| Compound | Case | Method | Remark | Result |
|---|---|---|---|---|
| elementary step cyclo[C(CHCH₂)CHCHCHCHCH]* → cyclo[C(CHCH)CHCHCHCHCH]* + H* on the Mo(110) surface | - | harmonic transition-state theory on optB88-vdW//rev-vdW-DF2 | the same calculation in rev-vdW-DF2 missed its lab check on barriers | log10(k1/s⁻¹), forward step, T = 200 °C 7.5; log10(k1/s⁻¹), forward step, T = 300 °C 8.5; log10(k1/s⁻¹), forward step, T = 400 °C 9.3; base-10 logarithm of the per-site reverse rate constant in s⁻¹ at 300 °C and unit coverages 5.3; log10 γ at 300 °C, γ = reaction probability per gas-surface collision 0.0 |
| reaction Rh(CH2CHCHCH2)(Cp)* → Rh(Cp)* + CH2CHCHCH2* on Rh(111) | - | harmonic transition-state theory on optB88-vdW//rev-vdW-DF2 | the same calculation in rev-vdW-DF2 missed its lab check on barriers; DFT didn't follow the whole path | log10(k1/s⁻¹), forward step, T = 200 °C 7.2; log10(k1/s⁻¹), forward step, T = 300 °C 8.2; log10(k1/s⁻¹), forward step, T = 400 °C 8.9; base-10 logarithm of the per-site reverse rate constant in s⁻¹ at 300 °C and unit coverages 2.8; log10 γ at 300 °C, γ = reaction probability per gas-surface collision 0.0 |
| reaction Ru(EtCp)2* + H* → Ru(EtCp)* + EtCpH* on Ru(0001) precovered with 10.1 H per nm² | 1.59 nm² cell, EtCpH: 1-ethylcyclopentadiene | harmonic transition-state theory on r2SCAN+rVV10//rev-vdW-DF2 | the same calculation in rev-vdW-DF2 missed its lab check on clean surfaces' barriers; the search may have missed a lower arrangement of the layer; the path may rise further; only an estimate, as no saddle converged; may be too fast, as any rise to the separated fragments isn't counted | log10 of the forward rate constant in site⁻¹ s⁻¹ at 200 °C and unit coverages 1.2; log10 of the forward rate constant in site⁻¹ s⁻¹ at 300 °C and unit coverages 3.3; log10 of the forward rate constant in site⁻¹ s⁻¹ at 400 °C and unit coverages 4.7 |
| reaction Ir(acac)(CO)2* + O* → Ir(CO)2* + CH3C(O)2CHC(CH3)O* on Ir(111) | acac: acetylacetonate | harmonic transition-state theory on r2SCAN+rVV10//rev-vdW-DF2 | the same calculation in rev-vdW-DF2 missed its lab check on barriers; the path may rise further; only an estimate, as no saddle converged | log10 of the forward rate constant in site⁻¹ s⁻¹ at 200 °C and unit coverages -8.7; log10 of the forward rate constant in site⁻¹ s⁻¹ at 300 °C and unit coverages -4.8; log10 of the forward rate constant in site⁻¹ s⁻¹ at 400 °C and unit coverages -2.1; base-10 logarithm of the per-site reverse rate constant in s⁻¹ at 300 °C and unit coverages 0.1 |
| the reaction Mo(N(CH3)2)3* → Mo(N(CH3)2)2* + N(CH3)2* on Si-terminated hexagonal MoSi2(10-11) | - | harmonic transition-state theory on RPBE//rev-vdW-DF2 | the saddle has no imaginary mode on a rigid slab | log10(k1/s⁻¹), forward step, T = 200 °C 13.0; log10(k1/s⁻¹), forward step, T = 300 °C 13.1; log10(k1/s⁻¹), forward step, T = 400 °C 13.1; base-10 logarithm of the per-site reverse rate constant in s⁻¹ at 300 °C and unit coverages 2.4 |
| surface decomposition of SiCl₂N(CH₃)₂* to SiClN(CH₃)₂* + Cl* on the Si termination of NbSi₂(101̄2) | - | harmonic transition-state theory on rev-vdW-DF2 | this method missed its lab check on barriers | log10(k1/s⁻¹), forward step, T = 200 °C 7.8; log10(k1/s⁻¹), forward step, T = 300 °C 8.7; log10(k1/s⁻¹), forward step, T = 400 °C 9.3; base-10 logarithm of the per-site reverse rate constant in s⁻¹ at 300 °C and unit coverages 5.5 |
| breakdown of CCCCC already adsorbed on Al-terminated θ-CuAl₂(001) into co-products CCC* and C2* | - | harmonic transition-state theory on r2SCAN+rVV10//rev-vdW-DF2 | the same calculation in rev-vdW-DF2 missed its lab check on barriers; the surface itself rearranges | log10(k1/s⁻¹), forward step, T = 200 °C -4.1; log10(k1/s⁻¹), forward step, T = 300 °C -1.2; log10(k1/s⁻¹), forward step, T = 400 °C 0.8; base-10 logarithm of the per-site reverse rate constant in s⁻¹ at 300 °C and unit coverages 4.7 |